Computed values

When Ru substituting for one Si atom at a depth of 1.4 Å in Si-terminated NiSi2(111) is calculated with r2SCAN+rVV10 on rescaled rev-vdW-DF2 geometries (remark: the same calculation in rev-vdW-DF2 missed its lab check on pure metals), the Ru_Si defect formation energy with chemical potentials from solid Ru and solid Si is 0.84 eV and the seg. energy (ref. like site at depth 4.6 Å, negative favors this site) is 0.57 eV.
When C_Ru in Ru(0001) (site depth 2.1 Å) (off-site relaxation of C) is calculated with rev-vdW-DF2 (remark: this method missed its lab check on pure metals), the ΔE for host + CH4(g) → host with C in place of one Ru + 2 H2(g) + Ru(s) is 4.10 eV and the seg. energy (ref. like site at depth 4.2 Å, negative favors this site) is -0.42 eV.
We ran rev-vdW-DF2 on one B atom filling a single Si vacancy 3.0 Å beneath the Co/Si-terminated (100) facet of CoSi (remark: this method missed its lab check on pure metals; the clean slab may be magnetic) and found that its E_subst for B replacing Si, with μ(B) = E(BH3, gas) − (3/2)E(H2, gas) and μ(Si) = E(solid Si) per atom is 0.40 eV.
When substitutional As at the Mo site 4.6 Å below the Si-terminated (10-11) surface of hexagonal MoSi2 is calculated with BEEF-vdW on rescaled rev-vdW-DF2 geometries (remark: the same calculation in rev-vdW-DF2 missed its lab check on pure metals), the E_subst for As replacing Mo, with μ(As) = E(AsH3, gas) − (3/2)E(H2, gas) and μ(Mo) = E(solid Mo) per atom is 4.20 eV.